First-principles data

DFT-r2SCAN run on amorphous InGaZnO₄, Zn atom (bonded to 5 O; 3.54 Å from the defect) at an O vacancy holding one H (charge +1; as H on metal; the missing O was bonded to 1 In, 2 Ga and 1 Zn; nearest metals Ga at 1.9 Å, Zn at 2.1 Å, In at 2.3 Å, Ga at 2.5 Å and Ga at 2.9 Å) (remark: such values missed their lab check; a learned potential made the glass) finished: C_Q (e²qQ/h) of ⁶⁷Zn = -16.8 MHz, EFG tensor asymmetry = 0.08